Simulation summary

SrAg2In5 in Immm by BEEF-vdW -> DOS near E_F (about ±0.2 eV) 0.330 states/eV per atom
HfZrCoNi intermetallic in Amm2, no. 38 by HSE12s -> DOS near E_F (about ±0.2 eV) 0.637 states/eV per atom, average v_F 3.419 10⁵ m/s
Pd2InSb (palladium indium antimonide) in P2_1/c, no. 14, (001) face, 12.3 Å film by GGA-PBEsol -> DOS near E_F (about ±0.2 eV) 0.399 states/eV per atom
CuO2 (copper oxide) in R-3m, no. 166, 2D form, 4 layers by DFT-LDA -> DOS near E_F (about ±0.2 eV) 1.067 states/eV per atom
TiWCr2N2 (titanium tungsten chromium nitride) in P4mm, no. 99, (110) face, 6.2 Å film by r2SCAN+rVV10 -> DOS near E_F (about ±0.2 eV) 0.560 states/eV per atom
TiTa5W6 intermetallic in Immm, no. 71, (001) face, 13.6 Å film by vdW-DF2 -> DOS near E_F (about ±0.2 eV) 0.949 states/eV per atom
Nb2Rh intermetallic in I4/mcm, no. 140, (101) face, 6.0 Å film by HISS -> DOS near E_F (about ±0.2 eV) 0.694 states/eV per atom
BaZn intermetallic in P6_3/mmc, no. 194 by HSE -> DOS near E_F (about ±0.2 eV) 0.646 states/eV per atom
W3Mo intermetallic in P4/nmm, no. 129, (100) face, 9.4 Å film by GGA-PBEsol -> DOS near E_F (about ±0.2 eV) 1.038 states/eV per atom
Sr2PdIn2 intermetallic, (001) slab, about 11 Å thick (on the ordered crystal's own axes), with Ga for the outermost In by TASK -> DOS near E_F (about ±0.2 eV) 0.596 states/eV per atom
CuNi3Sn2Sb (copper nickel tin antimonide) in Cm, no. 8 by GGA-PBEsol -> DOS near E_F (about ±0.2 eV) 0.442 states/eV per atom, shear modulus (VRH average) 45.42 GPa, polycrystalline Young's modulus (Hill) 120.8 GPa, Poisson's ratio from the Hill-averaged bulk and shear moduli 0.330, longitudinal sound speed in the polycrystalline material 4.543 km s⁻¹, transverse sound velocity v_t of the polycrystalline aggregate 2.287 km s⁻¹
CuAuO2 (copper gold oxide) in P6_3/mmc, no. 194, (10-10) face, 10.3 Å film by r²SCAN -> DOS near E_F (about ±0.2 eV) 0.442 states/eV per atom, spin polarisation in the vicinity of the Fermi level -3.84 %, maximum atom-resolved spin moment 0.051 μB
LaPd2Sn2 intermetallic in C2/m, no. 12, (010) face, 10.2 Å film by r2SCAN+SOC -> DOS near E_F (about ±0.2 eV) 0.559 states/eV per atom
Sr2PbGe2 (strontium lead germanide) in Cmmm, no. 65 by r2SCAN+rVV10 -> DOS near E_F (about ±0.2 eV) 0.350 states/eV per atom
Ti2Cr2C3 in C2/m, (001) surface, 14.4 Å film by DFT-LDA -> DOS near E_F (about ±0.2 eV) 0.858 states/eV per atom, maximum atom-resolved spin moment 0.000 μB
IrRhNi2 intermetallic in I-4m2, no. 119 by r2SCAN+rVV10 -> DOS near E_F (about ±0.2 eV) 1.224 states/eV per atom, average v_F 3.105 10⁵ m/s
Cu6Zn intermetallic in R-3, no. 148 by GGA-PBEsol -> DOS near E_F (about ±0.2 eV) 0.276 states/eV per atom
Ti2V2Ir intermetallic in I4/mmm, no. 139 by r²SCAN -> DOS near E_F (about ±0.2 eV) 0.955 states/eV per atom
Y3ZnGa3Ge2 in P-62m by HSE -> DOS near E_F (about ±0.2 eV) 0.250 states/eV per atom
Nb5Pd4Au intermetallic in P4/mmm, no. 123, (110) face, 7.9 Å film by HISS -> DOS near E_F (about ±0.2 eV) 0.635 states/eV per atom
Ta2NbAl2 intermetallic in P4/mbm, no. 127, (100) face, 13.9 Å film by r²SCAN -> DOS near E_F (about ±0.2 eV) 0.579 states/eV per atom
Sc2IrPt in P4/mmm, (110) surface, 9.1 Å film by r2SCAN+SOC (remark: doubtful) -> DOS near E_F (about ±0.2 eV) 0.612 states/eV per atom
Pd4Ni5 in I4/mmm by GGA-PBEsol -> DOS near E_F (about ±0.2 eV) 1.591 states/eV per atom, spin polarisation in the vicinity of the Fermi level -76.97 %, shear modulus (VRH average) 84.91 GPa, polycrystalline Young's modulus (Hill) 224.8 GPa, elastic stiffness constant C11 348.9 GPa, elastic stiffness constant C12 112.7 GPa
Cr2As (chromium arsenide) in P4/nmm, no. 129, (100) face, 8.7 Å film by MS0 (remark: doubtful) -> DOS near E_F (about ±0.2 eV) 0.487 states/eV per atom, spin polarisation in the vicinity of the Fermi level -2.19 %, maximum atom-resolved spin moment 3.506 μB
La6SbTe3S2 in C2/m, no. 12, (010) face, 19.6 Å film by BEEF-vdW -> DOS near E_F (about ±0.2 eV) 0.786 states/eV per atom
MgMnAu2 intermetallic in Fm-3m, no. 225, (110) face, 9.0 Å film by r2SCAN+rVV10 (remark: doubtful) -> DOS near E_F (about ±0.2 eV) 0.420 states/eV per atom
La2Fe2Al2C in C2/m, (010) surface, 8.4 Å film by r2SCAN+rVV10 -> DOS near E_F (about ±0.2 eV) 0.863 states/eV per atom
HfZr2NbN4 (hafnium zirconium niobium nitride) in R-3m, no. 166, (11-20) face, 8.0 Å film by TM -> DOS near E_F (about ±0.2 eV) 0.585 states/eV per atom
RhPt2Bi4 intermetallic in C2/m, no. 12, (001) face, 12.1 Å film by GGA-PBEsol -> DOS near E_F (about ±0.2 eV) 0.587 states/eV per atom
BaIn intermetallic in Cmcm, no. 63, (010) face, 18.7 Å film by SG4 (remark: doubtful) -> DOS near E_F (about ±0.2 eV) 0.475 states/eV per atom
Y2Ga2Se in R-3m, (11-20) surface, 4.1 Å film by r²SCAN -> DOS near E_F (about ±0.2 eV) 0.536 states/eV per atom
HfZrN2 (hafnium zirconium nitride) in P-6m2, no. 187, (11-20) face, 9.4 Å film by GGA-PBEsol -> DOS near E_F (about ±0.2 eV) 0.516 states/eV per atom